gas-phase dissociation LaCl2(NHtBu)⁻ → LaCl(NHtBu) + Cl⁻
functional: ωB97M-V//ωB97X-D3(BJ)
remark: not checked against measurements
0 K dissociation energy: 2.72 eV

gas-phase dissociation IrCp(vtms)(CO)⁻ → IrCp(CO)⁻ + SiMe3(vinyl), vtms: vinyltrimethylsilane
functional: ωB97M-V//ωB97X-D3(BJ)
remark: not checked against measurements; the ion is at best metastable; a dipole-bound anion wouldn't show in this basis
0 K dissociation energy: 1.07 eV

gas-phase dissociation WOCl4(py)⁺ → WCl4(py) + O⁺, py: pyridine
functional: ωB97M-V//ωB97X-D3(BJ)
remark: not checked against measurements
0 K dissociation energy: 9.92 eV

gas-phase dissociation TaCl4(hfac)⁻ → TaCl4⁻ + hfac, hfac: hexafluoroacetylacetonato
functional: ωB97M-V//ωB97X-D3(BJ)
remark: not checked against measurements; a ground state's spin is unsure
0 K dissociation energy: 5.56 eV

the gas-phase dissociation P(NH2)(OtBu)2⁻ (in loosely held pieces) → P(OtBu)2 + NH2⁻
functional: ωB97M-V//ωB97X-D3(BJ)
remark: not checked against measurements; the ion is at best metastable
0 K dissociation energy: 2.72 eV

the gas-phase dissociation Nb(iPr)F4⁻ → Nb(iPr)F3 + F⁻
functional: ωB97M-V//ωB97X-D3(BJ)
remark: not checked against measurements
0 K dissociation energy: 3.67 eV

NiPr2 elimination from gaseous ScCl2(NiPr2)⁺ yielding ScCl2⁺
functional: ωB97M-V//ωB97X-D3(BJ)
remark: not checked against measurements
0 K dissociation energy: 3.37 eV

gas-phase dissociation BBr3(NHMe2)⁺ → BBr3⁺ + HNMe2
functional: ωB97M-V//ωB97X-D3(BJ)
remark: not checked against measurements
0 K dissociation energy: 2.91 eV